At the r2SCAN level, a silicon-on-tin substitution (Si$_\text{Sn}$) in La$_2$Sn$_2$O$_7$ pyrochlore (1 of 8 replaced) shows a ΔE$_{sub}$ of -1.52 eV.
According to r2SCAN, the (0001) surface of trigonal Ir$_2$In$_3$ (space group P-3m1, No. 164) (22.0 Å slab) has an average nearest-neighbour interatomic distance of 2.728 angstrom, a film thickness t from the outermost nuclear positions of 20.42 angstrom and a minimum atomic pair distance r$_{min}$ of 2.715 angstrom.
According to WC, an indium-on-magnesium substitution (In$_\text{Mg}$) in hexagonal Mg$_3$Pd$_2$AuGa$_3$ (space group P-62m, No. 189) (1 of 9 replaced) (remark: doubtful) has a N(E) within ~0.4 eV of E$_F$ of 0.293 states/eV per atom.
According to r2SCAN, monoclinic NiAuTe$_4$ (space group P2/m, No. 10) has a N(E) within ~0.4 eV of E$_F$ of 0.504 states/eV per atom.
According to LDA, a zirconium-on-hafnium substitution (Zr$_\text{Hf}$) (6-fold site) in cubic Hf$_2$Rh (space group Fd-3m, No. 227) (1 of 16 replaced) has a N(E) within ~0.4 eV of E$_F$ of 0.929 states/eV per atom.
At the r2SCAN level, orthorhombic MnFe$_7$ (space group Cmmm, No. 65) (remark: doubtful; without LO-TO splitting) shows a maximum zone-center phonon frequency (no LO-TO splitting) of 269 cm-1.
According to r2SCAN, a (100)-oriented slab of Sc$_2$Te (with a thickness of about 8 Å) has a N(E) within ~0.2 eV of E$_F$ of 1.071 states/eV per atom.
According to HSEsol, the (110) surface of cubic Y$_2$RuNi (space group Fm-3m, No. 225) (4.7 Å slab) has a work function φ of 3.08 eV.